DFT results

| compound | symmetry | functional | remark | total magnetic moment per atom [μ_B/atom] |
|---|---|---|---|---|
| antimony pentafluoride | Cmc2₁ | r²SCAN+U | - | 0.00 |
| Hf₃Te₂S₂Br₄ | P2/m | DFT (r2SCAN) | - | 0.00 |
| CaLaMn₂Ge₄ | I4̄m2 | DFT (r2SCAN) | - | 0.04 |
| Ba₂CeO₄ | Cmce | DFT (r2SCAN) | - | 0.00 |
| Lu₃Re₅Si | C2/m | DFT (r2SCAN) | - | 0.00 |
| CaLaIr3Al | P-6m2 | DFT (r2SCAN) | - | 0.00 |
| vanadium phosphorus triselenide | C2/m | r²SCAN+rVV10 | - | 0.00 |
| Na₅OsO₆ | C2/m | r²SCAN+rVV10 | - | 0.00 |
| Pa₂CoP₂ | P6₃/mmc | DFT (r2SCAN) | the magnetic order is undecided | 0.07 |
| Au4Zn | Imma | DFT (r2SCAN) | - | 0.00 |
| MgAgAs-type ErPtSb | - | r²SCAN+rVV10 | 4f moments left out | 0.00 |
| Cr₂Rh₄ZnGe | P4/mmm | DFT-PBE | - | 0.00 |
| CsAgBrCl2 | I4/mmm | HSEsol | - | 0.00 |
| Cs3Mn2AuO4 | Pmna | DFT (r2SCAN) | - | 0.00 |
| 2H-niobium diselenide | - | r²SCAN+rVV10 | the magnetic order is undecided | 0.30 |
| NaCo3O6 | Cm | r²SCAN+rVV10 | - | 0.00 |